Simulation summary

According to r2SCAN+rVV10, La2MgO2Se2 (P42/nmc, tetragonal) has a crystal density of 5.41 g/cm³, an energy relative to competing phases of 59 meV per atom and a cohesive energy per atom of 5.93 eV/atom. At the HSE06 level, Zn6As3Br2Cl (I212121, orthorhombic) shows a calculated minimum direct energy gap of 2.33 eV and a calculated energy gap including spin-orbit interaction of 2.19 eV. At the r²SCAN level, the (112) surface of Ti2RuCu2 (I4/mmm) shows a specific surface energy of 2.14 J/m². According to r²SCAN, ScHfTi2N4 (R-3m) has a net magnetic moment μ of 0.00 μ_B/atom. At the r²SCAN level, Bi2MgSe4 (Imma, orthorhombic) shows a calculated energy gap of 0.95 eV. According to r2SCAN+rVV10, Na6Ag4Mg5Si5O20 (Pc, monoclinic) has a net magnetic moment μ of 0.00 μ_B/atom. According to r²SCAN, HfV2Ga4 (I4/mmm, tetragonal) has an atomic volume of 15.3 Å^3/atom. According to r2SCAN+rVV10, AlSiSe (R-3m, rhombohedral) has a net magnetic moment μ of 0.00 μ_B/atom. According to HSE06, Na4P2S6 (C2/m, monoclinic) has a calculated energy gap of 3.91 eV. According to r²SCAN, Hf2MnPb2 (I4/mmm, tetragonal) has an atomic volume of 23.8 Å^3/atom. According to the study of adsorption in HSE06 (starting from r2SCAN+rVV10's structures), the (001) surface of ZnPtSe2 (P42/mmc) has a HSE06 adsorption energy of O of 2.32 eV, a HSE06 adsorption energy of S of 0.88 eV and a ΔΔE_ads(O − S) from HSE06 hybrid DFT of 1.45 eV. At the r²SCAN level, Cs2Zr27Bi18N18 (P-6m2) shows a crystal density of 7.61 g/cm³, a cohesive energy per atom of 5.51 eV/atom and a density of states at the Fermi level of 0.26 per eV per atom. At the r²SCAN level, the (103) face of MnNi2Pt3 (P4/mmm, tetragonal) shows a specific surface energy of 2.11 J/m². At the r²SCAN level, Co3As (Fm-3m, cubic) shows a bulk modulus of 186 GPa. At the r²SCAN level, Hf7WO16 (P1, triclinic) shows a crystal density of 10.59 g/cm³, an energy relative to competing phases of 70 meV per atom and a cohesive energy per atom of 7.60 eV/atom. According to r2SCAN+rVV10, the (0001) face of Ba2CaCu2Si2 (P-3m1, trigonal) has an electron work function of 2.92 eV. According to r²SCAN, NaSr2Co8Al6Ge2 (P4/mmm, tetragonal) has a net magnetic moment μ of 0.00 μ_B/atom. According to r²SCAN, the (01-13) surface of YAl2Ge2 (P-3m1) has an electron work function of 4.11 eV. At the r²SCAN level, V4Ni12Cu3Zn (P21/m, monoclinic) shows a crystal density of 8.74 g/cm³, an energy relative to competing phases of 24 meV per atom, a cohesive energy per atom of 4.55 eV/atom and a density of states at the Fermi level of 0.59 per eV per atom. According to r2SCANh, Sr7NiSn8O24 (Pm) has a crystal density of 6.35 g/cm³ and an energy relative to competing phases of 51 meV per atom. According to r2SCAN+rVV10, Bi7MoO8(NO3)8 (Cm) has a maximum atomic magnetic moment μ_max of 0.66 μ_B, a magnetization of 0.00 T and an energy of the lowest non-ferromagnetic order relative to the ferromagnetic state of -1 meV per magnetic atom. At the r²SCAN level, the (100) face of IrB2H (P2/c, monoclinic) shows a specific surface energy of 0.02 J/m². According to r²SCAN, CsInO2 (R-3m, rhombohedral) has a crystal density of 6.83 g/cm³, an energy relative to competing phases of 47 meV per atom and a cohesive energy per atom of 3.81 eV/atom. At the r2SCAN+rVV10 level, CaBi2O6 (P42/mnm) shows an E_f of -1.51 eV/atom. At the HSE06 level, ThBPO3N2 (P21/c) shows a calculated minimum direct energy gap of 5.24 eV. According to r²SCAN, the (0001) surface of Mg3Nb6O11 (P-3m1) has an electron work function of 3.20 eV. According to r2SCAN+U, NiVO4 (P-1, triclinic) has a modulus of rigidity of 93 GPa and a Young's modulus of 232 GPa. At the r2SCAN+rVV10 level, Li2VF6 (C2/m, monoclinic) shows a bulk modulus of 44 GPa. At the r²SCAN level, a He_i center in Pb(CO3)2 (P21/c, monoclinic) shows a binding energy for single-He insertion of -0.32 eV, a ΔV on adding one He atom of 12.7 Å^3 and a net cell magnetic moment change ΔM for one added He atom of 0.00 μ_B. At the r²SCAN level, the (103) face of Y2Pd (I4/mmm, tetragonal) shows an electron work function of 3.36 eV. According to r2SCAN+U, Y3Ni4Sn13 (Pm-3n, cubic) has a net magnetic moment μ of 0.00 μ_B/atom. According to r²SCAN, the (0001) face of Nb2Cr3Ni7P11S2 (P3m1, trigonal) has a specific surface energy of 0.06 J/m².